{"compound": "RhTe₆Br₃", "space_group": "R3̄c", "system": "(101̄0)-oriented surface, Br termination above Te, Te, Te and RhBr", "method": "r2SCAN+rVV10", "tensile surface stress averaged over directions [N/m]": 0.2}